- cesium thorium aluminum silicide (CsTh₂Al₄Si₆) (P3̄m1, #164): DFT (r2SCAN) heat of formation -0.34 eV/atom
- BePo (P6₃mc, #186): hybrid DFT (HSE06) calculated minimum direct band gap 2.47 eV, calculated Eg^SOC 1.51 eV
- CuZnGeO₄ (P2₁/c, #14): hybrid DFT (HSE06) atomic volume 11.2 Å³ per atom
- calcium magnesium boride (CaMg₇B₁₆) (P6/mmm, #191): DFT (r2SCAN) bulk modulus B0 148 GPa
- Li2NbO3 (Immm), (103) surface: DFT (r2SCAN) vacuum work function 2.77 eV
- BiCdO2I (P4mm): r²SCAN+D4 bulk modulus B0 57 GPa
- Sc₂SbS (Pnma, #62): DFT (r2SCAN) magnetization M 0.00 Bohr magnetons per atom
- NaRuO3 (Pn-3): DFT (r2SCAN) bulk modulus B0 80 GPa
- Ge₁₂Si₁₁ (Pm3̄n, #223): the study of doping limits (r²SCAN+rVV10, against HSE06's band edges) lowest Fermi level attainable by p-type doping, referenced to the VBM -0.22 eV, E_CBM − E_pin for n-type doping -0.40 eV, max(n-type doping limit below CBM, p-type doping limit above VBM) -0.22 eV
- yttrium iron iridium boride (Y₂FeIr₅B₂) (P4/mbm, #127): DFT (r2SCAN) heat of formation -0.69 eV/atom
- magnesium zinc tin nitride (Mg₆₃Zn₈SnN₄₈) (P1, #1): DFT (r2SCAN) magnetization M 0.00 Bohr magnetons per atom
- Hf4N (P-3m1): DFT (r2SCAN) atomic volume 18.2 Å³ per atom